First-principles data

Calculations on an In atom (bonded to 5 O at 2.08 to 2.23 Å) in amorphous In2O3 (defect-free, quenched sample 3) with LAK on r2SCAN geometries (remark: such values missed their lab check, which had only other elements; a learned potential made the glass) yield a nuclear quadrupole interaction constant C_Q(¹¹⁵In) of -145 MHz.
Calculations on an isolated pair of neutral S and Re atoms (lowest electronic state found, the interaction energy over the bare nuclei's repulsion) with scalar-relativistic r2SCAN (remark: not checked against measurements; lacks spin-orbit coupling, which matters here) yield a ratio of the interatomic potential to the unscreened nuclear Coulomb repulsion at 1.6 Å of 0.000261, a ratio of the interatomic potential to the unscreened nuclear Coulomb repulsion at 1.8 Å of -0.000243 and a ratio of the interatomic potential to the unscreened nuclear Coulomb repulsion at 2 Å of -0.000492.
With rev-vdW-DF2, we obtain for free-standing monolayer WS2 (2H) under 2% biaxial tension (remark: such values missed their lab check) a valence band maximum vs. vacuum of -5.87 eV.
With r²SCAN, we obtain for an In atom (neighbours O at 2.06, 2.07, 2.13, 2.20 and 2.40 Å; nearest metal Ga at 3.14 Å; 5.38 Å from the defect) at an O vacancy holding one H (charge 0; as H on metal; the missing O was bonded to 1 In, 1 Ga and 2 Zn; nearest metals Ga at 1.9 Å, Zn at 2.0 Å, In at 2.2 Å, Zn at 2.7 Å and Ga at 3.5 Å) in low-density a-InGaZnO4 (ρ = 5.53 g/cm³) (remark: not checked against measurements; a learned potential made the glass; it may ionize in a larger cell; this method's Ga and In couplings were 30 to 70% too small in two measured radicals; the isotropic part lacks core polarization; this form is never the stable one in HSE06) an isotropic hyperfine interaction with the indium-115 nucleus of 188 MHz, a smallest-magnitude principal value of the ¹¹⁵In hyperfine tensor of 186 MHz, a ¹¹⁵In hyperfine coupling tensor principal component (intermediate in magnitude) of 186 MHz and a largest-magnitude principal value of the ¹¹⁵In hyperfine tensor of 191 MHz.
With RPBE + a Boltzmann size-effect model, we obtain for L12 Al3Lu in Pm-3m (averaged over orientations, single crystal with fully diffuse surfaces) (remark: not checked against measurements; its bulk resistivity comes from a calculation that missed its lab check) a line resistivity at 295 K (5 nm CD, aspect ratio 1) of 33.6 micro-ohm cm, a line resistivity at 295 K (10 nm CD, aspect ratio 1) of 21.4 micro-ohm cm, a line resistivity at 295 K (20 nm CD, aspect ratio 1) of 15.1 micro-ohm cm and a line resistivity at 295 K (50 nm CD, aspect ratio 1) of 11.4 micro-ohm cm.
With optB88-vdW//rev-vdW-DF2, we obtain for the reaction NH2* + O* → NH* + OH* on Ru/Si-terminated CsCl-type RuSi(110) (remark: not checked against measurements) an energy of reaction with all species adsorbed separately of -0.03 eV.
With ωB97M-V/SMD//B3LYP-D4, we obtain for the process HF + Si(OH)3(CH2SiH3) → SiH3(CH3) + SiF(OH)3 in the aqueous phase (undissociated molecules at 1 mol/L in pure water, no explicit solvent) (remark: checked against only a few measurements; the continuum hydrates HF too weakly) a reaction free energy at 25 °C of -129.9 kJ mol⁻¹ and a reaction energy (electronic, no ZPE or thermal corrections) of -122.9 kJ mol⁻¹.
With RPBE//r2SCAN+rVV10, we obtain for the etch step (*Ge)(*Si)SiCl2 + HCl(g) → (*Ge)SiCl3 + *SiH (HCl breaking the Si-Si back bond; once the site has reacted with 1 Cl2) on Si0.5Ge0.5(100)-(2×1) slab with every dimer atom bonded to a single Cl (1.22 nm² cell) (remark: r2SCAN+rVV10 missed its lab check on barriers; includes the strain of a crowded layer; one random arrangement of the alloy) an Ea from the adsorbed state of 2.18 eV, an apparent activation barrier relative to the separated reactants of 2.24 eV, a reverse barrier of 2.46 eV and an overall barrier (largest rise from any state to a later one) of 2.24 eV.